First-principles data

compound & space group & case & functional & remark & maximum eigenvalue of the atom's 3×3 on-site Hessian block (all other atoms frozen) [eV/Å²] & middle eigenvalue of the on-site force-constant matrix with all other atoms held fixed [eV/Å²] & on-site force constant along the softest direction (all other atoms fixed) [eV/Å²] \\
\hline
4H-SiC & P6$_{3}$mc & defect pair of a C-on-Si antisite defect and Si-site As, 4H polytype, charge +1, C1 symmetry, atom: the defect's C, with 4 C as neighbours & r2SCAN & the defect has a further local mode, which wasn't calculated & 21.9 & 21.3 & 21.0 \\
α-quartz SiO2 & P3221 & Al on Si's site next to interstitial Na, charge 0, C1 symmetry, atom: the defect's Al, with 4 O as neighbours & r2SCAN & - & 39.1 & 31.1 & 23.6 \\